Crystal & Space group & System & Functional & Remark & Result \\
\hline
Ti3C2 & P63/mmc & at 8 GPa & DFT-PBE & doubtful & density of states within about 0.2 eV of the Fermi level 0.291 states/eV per atom \\
Pb$_2$ZrGeN$_4$ & Cm, no. 8 & - & HSE06@PBE & - & theoretical band gap 2.51 eV \\
TiZrN2 & P4/mmm & at 2 GPa & DFT-PBE & - & lattice constant a 3.142 Å; lattice constant c 4.431 Å; density 6.345 g/cm³; mean distance to the nearest neighbour 2.215 Å; shortest distance from N to its first shell of neighbours 2.215 Å; longest distance from N to its first shell of neighbours 2.222 Å \\
Hf$_4$CN$_3$ & C2/m, no. 12 & started as C2/m (form 1) & DFT-PBE & - & density of states within about 0.4 eV of the Fermi level 0.255 states/eV per atom \\